Computed values

## pristine iridium (111) substrate, surface Ir atom (bonded to 9 Ir, and to Co of the adsorbate; level with the adsorbate-free surface's top heavy atom; one of 2 alike) beside intact adsorbed CoCp2, at a coverage of 0.98/nm²
r2SCAN on r2SCAN+rVV10 geometries results
remark: partly dissociated, with a bond stretched by over 18%; may be in another magnetic state
ground-state Bader charge of Ir: -0.14 e
atoms-in-molecules (AIM) charge on Ir with the core vacancy present and its charge counted: -0.29 e
initial-state Ir 4f7/2 CLS range over like atoms (max − min): 0.15 eV